Simulation summary

We ran HSE06-D3(BJ)//r2SCAN+rVV10 on the reaction OH* + aniline → NHPh* + H2O on OH-terminated amorphous SiO<sub>2</sub> (4.1 OH nm⁻²) (1.45 nm² cell) (remark: not checked against measurements; one patch of a glass that a learned potential made; the gaseous product is hardly bound there; the slab has a lower form) and found that its reaction energy (from the separated reactants to the adsorbed products) is 0.52 eV. When the gas-phase ion-pair formation e⁻ + SiI(NMe2)2 → Si(NMe2)2⁺ + I⁻ + e⁻ is calculated with B2GP-PLYP-D3(BJ)//ωB97X-D3(BJ) (remark: not checked against measurements), the thermochemical threshold energy at 0 K is 6.01 eV. We ran HSE06 on r2SCAN geometries on Si [Fd-3m] (under a constant hydrostatic pressure of 4 GPa, in shear on (111) along [11-2], other stresses relaxed, stress and strain counted from the hydrostatic state) (remark: not checked against measurements; a rough estimate, from a coarse k-mesh) and found that its ideal shear strength (estimated at r2SCAN's peak strain) is 8.61 GPa. We ran HSE06 on r2SCAN+rVV10 geometries on wurtzite AlN with Yb on 16.7% of the cation sites (stress-free, one quasi-random Al40Yb8N48 cell, lowest unconstrained path found for polarization reversal in 48 formula units) (remark: 4f levels left out) and found that its computed band gap (at the transition state) is 4.28 eV. We ran r2SCAN+rVV10 on one N2 molecule in Al<sub>2</sub>O<sub>3</sub> in non-crystalline form (at one cell's bottleneck, centred 1.65 Å from the nearest atom of the undisturbed glass, closest contact N to Al 1.89 Å, at the transition state) (remark: a learned potential made the glass; bonds of the glass change; for the intact gas, which may also react with the glass; the gas only turns or shifts at the saddle; the gas is partly an ion, which semilocal DFT favours; a lower path may be missing) and found that its harmonic wavenumber of the guest with the glass held still (highest mode) is 2480 cm-1, its harmonic wavenumber of the guest with the glass held still (2nd highest mode) is 470 cm-1, its harmonic wavenumber of the guest with the glass held still (3rd highest mode) is 420 cm-1, its harmonic wavenumber of the guest with the glass held still (4th highest mode) is 410 cm-1 and its harmonic wavenumber of the guest with the glass held still (5th highest mode) is 350 cm-1. We ran r2SCAN with semicore states on an In atom (bonded to 6 O at 2.09 to 2.43 Å) in amorphous In-Ga-Zn oxide (In:Ga:Zn = 1:3:2) (defect-free, quenched sample 2) (remark: such values missed their lab check, which had only other elements; a learned potential made the glass) and found that its quadrupole coupling C_Q of ¹¹⁵In is -212 MHz. When atomic F on the Si-terminated tetragonal MoSi2(112) surface (the most weakly bound atom of an adsorbed layer of 4.8 F atoms/nm² (4 per cell), with the others left on the surface, most stable site) is calculated with rev-vdW-DF2, the largest displacement of a host atom (in the cell, from all its F atoms together) is 0.25 Å and the strain energy of the host lattice (in the cell, from all its F atoms together) is 0.28 eV. We ran PBEsol on the band of the bend of GeH bonded to three Ge (4 modes per cell) at the reacting site before the step Ge-H* + HfCl4 → Ge-HfCl3* + HCl on 2×1-reconstructed (100) face of germanium with one hydrogen atom chemisorbed on every dimer atom (1.3 nm² cell) (remark: not checked against measurements) and found that its infrared intensity (per cell, field normal to the surface) is 0.5 km/mol. When the gas-phase reaction AlMe2(OiPr) → AlMe2(OH) + propene is calculated with ωB97M(2)//PBE0-D3(BJ) (remark: not checked against measurements), the activation enthalpy at 298 K (one step) is 264.0 kJ/mol. We ran r2SCAN ΔSCF on r2SCAN+rVV10 geometries on a surface Ru atom (bonded to 6 Al and 4 Ru, and to Mg of the adsorbate; level with the adsorbate-free surface's top heavy atom; one of 2 alike) beside reacted MgCp2 (split into C5H5Mg (on Al and Ru) and C5H5 (on Ru)) on clean RuAl(110) surface (coverage 1.00 per nm²) (remark: its lab check passed, but had no case like this; its calibration, in a metal, may not carry over; other products may be lower) and found that its core-level Ru 3d5/2 binding energy (from the Fermi level, calibrated to one measured line) is 278.53 eV. When C in place of one Rh atom 4.5 Å below the stepped Rh(211) surface (C relaxes off the site) is calculated with rev-vdW-DF2, the height of C above the clean surface's top atoms is -2.89 Å, the displacement of C from the lattice site is 2.02 Å, the distance from C to the nearest Rh is 1.97 Å, the Bader charge of C is -0.44 e and the largest displacement of a host atom is 0.20 Å. When gaseous Sn(OEt) (name: ethoxotin) is calculated with ωB97M-V//ωB97X-D3(BJ), the Sn 5p share of the extra electron's orbital in the relaxed anion is 93 %, the O 2p share of the extra electron's orbital in the relaxed anion is 5 % and the root-mean-square radius of the extra electron's orbital in the relaxed anion is 2.2 Å. We ran optB88-vdW//rev-vdW-DF2 on the reaction Mo((CH3)3CN)2(N(CH3)2)* → Mo((CH3)3CN)2* + N(CH3)2* on Mo(110) (remark: the same calculation in rev-vdW-DF2 missed its lab check) and found that its activation barrier from the adsorbed reactant is 0.44 eV. We ran HSE06 + Boltzmann transport with a constant mean free path on D023 Al3Zr [I4/mmm] (r2SCAN structure) (remark: not checked against measurements) and found that its transverse orbital magnetoresistance Δρ/ρ (averaged over three axes, with field times mean free path at 100 T nm) is 1.1 %, its transverse orbital magnetoresistance Δρ/ρ (averaged over three axes, with field times mean free path at 1000 T nm) is 40 %, its longitudinal orbital magnetoresistance Δρ/ρ (averaged over three axes, with field times mean free path at 100 T nm) is 0.55 % and its longitudinal orbital magnetoresistance Δρ/ρ (averaged over three axes, with field times mean free path at 1000 T nm) is 19 %. When the Co<sub>Hf</sub> defect in monoclinic HfO<sub>2</sub> (charge 0, spin 5/2, about C1 symmetry, nucleus: O with 1 Co at 1.85 Å and 2 Hf at 2.09 to 2.16 Å, 1.85 Å from the atom with the most spin) is calculated with HSE06 (remark: a lower, rearranged state exists), the isotropic ¹⁷O hyperfine coupling a is -17.9 MHz, the axial ¹⁷O hyperfine coupling b (A∥ = a + 2b) is 3.66 MHz, the quadrupole coupling eQVzz/h of ¹⁷O is -1.98 MHz, the field-gradient asymmetry η is 0.77, the net spin on the atom (in its Voronoi cell) is 0.313 electrons and the net s spin on the atom (in its PAW sphere) is 0.012 electrons. When S on O's site next to interstitial H in beta-Ga2O3 [C2/m] (charge +1, at a 3-fold site of O, C1 symmetry, local vibrational mode: the highest of 2, mainly a stretch of O-H) is calculated with r2SCAN (remark: the structure may be metastable in r2SCAN), the share of the mode's kinetic energy (on the defect's H) is 0.94 and the share of the mode's kinetic energy (on an O 0.98 Å from the defect's H) is 0.06. When gaseous Sn(CF3)Cl3 is calculated with PBE0-D3(BJ), the dipole moment is 0.21 D, the HOMO energy is -9.44 eV, the computed HOMO-LUMO gap is 6.64 eV, the zero-point energy is 45.4 kJ/mol, the standard entropy at 298 K is 432 J/(mol K) and the harmonic wavenumber of the strongest infrared band is 1136 cm-1. When ZrCpCl2 adsorbed on Si-terminated ZrSi2(021) (axes c < a < b) is calculated with rev-vdW-DF2, the net Bader charge on the adsorbate is 0.00 e, the work function change on adsorption (one adsorbate per 0.92 nm²) is -0.55 eV and the highest harmonic wavenumber of the adsorbate is 3158 cm-1. When the (V<sub>Zn</sub> + V<sub>O</sub>) complex in indium gallium zinc oxide InGaZnO<sub>4</sub> [P2/m] (with its cations ordered, on the O site with 2 Ga + 2 Zn neighbours at a mean 1.99 Å, net spin 1 μB at charge +1 and 0 μB at charge 0) is calculated with r2SCAN + one-dimensional multiphonon theory with HSE06 coupling (remark: one charge is never the lowest (negative U); from an extrapolated curve; near or past the s-wave limit, so it only shows fast capture; such values missed their lab check badly, and real capture can be far faster), the direct multiphonon capture cross-section at 300 K (hole capture at charge 0) is 1.8e-16 cm². When the gas-phase reaction Ti(NHEt)(NMe2)3 → Ti(NH2)(NMe2)3 + C2H4 is calculated with ωB97M(2)//PBE0-D3(BJ) (remark: not checked against measurements), the reaction enthalpy at 298 K is 72.2 kJ/mol. When the reaction in which H<sub>2</sub>O<sub>2</sub> in water oxidizes the germanium–silicon bond of the SiGe model cluster GeH(OH)<sub>2</sub>-SiH<sub>3</sub> (3 further explicit waters, etchant at 1 mol/L, an alternative to the lowest path found, multistep oxidation) is calculated with r2SCAN-D4/SMD//B3LYP-D4 (remark: this method missed its lab check; rough, as a constrained structure stands in for a saddle; ωB97M-V's barriers for Ge and SiGe are far above those from measured etch rates), the Gibbs energy barrier at 25 °C (largest rise from the reactants or any minimum reached first) is 77.1 kJ/mol. When the dissociation of Mo(NH<sub>3</sub>)Cl* into MoCl* and NH<sub>3</sub>* on Mo/N-terminated β-Mo<sub>2</sub>N(001) is calculated with optB88-vdW//rev-vdW-DF2 (remark: the same calculation in rev-vdW-DF2 missed its lab check), the activation barrier from the adsorbed reactant is 0.85 eV. We ran HSE06 on S interstitial inside the layer of free-standing monolayer 2H-WS<sub>2</sub> (remark: the same atoms are lower as another defect; such sites, shapes and spins missed their lab check) and found that its net spin moment (charge +2) is 0.0 μB, its net spin moment (charge +1) is 1 μB, its net spin moment (charge 0) is 0.0 μB and its net spin moment (charge -2) is 2 μB. When the reaction MoCl5 → MoCl4* + Cl* at a full inhibitor layer of benzotriazole (bound by benzotriazole → C6H5N3*; 2.0 per nm²), less one molecule per cell, on clean W(110) surface (1.48 nm² cell, gas at 10 Pa) is calculated with transition-state theory on optB88-vdW//r2SCAN+rVV10 (remark: not checked against measurements; the product can fall back, so it assumes a further step that takes 1 s; with estimated vibrations), the log10 of the net rate per site in s⁻¹, ignoring competing reactions (250 °C) is -0.6, the log10 of the net rate per site in s⁻¹, ignoring competing reactions (400 °C) is -0.3 and the log10 of the net rate per site in s⁻¹, ignoring competing reactions (550 °C) is -0.1.